boron phosphide (BP), S substitutional on P in a sheet, sublattice concentration 1/16 | PBEsol+D3(BJ) | electron work function: 4.10 eV